DFT results

Within DFT (r2SCAN), diffusion of interstitial magnesium in alpha-quartz silica (path: the lowest for long-range travel along one line, charge +2) (remark: not checked against measurements) is found to have a migration energy Em at ΔV/V0 = -1.5% (hydrostatic) of 0.109 eV, a migration energy Em at ΔV/V0 = +1.5% (hydrostatic) of 0.103 eV, an Em at -2% biaxial (001) in-plane strain of 0.081 eV, an Em at +2% biaxial (001) in-plane strain of 0.129 eV, an Em under [100] uniaxial stress at -1% strain (most favourable orientation) of 0.127 eV and an Em under [100] uniaxial stress at +1% strain (most favourable orientation) of 0.107 eV.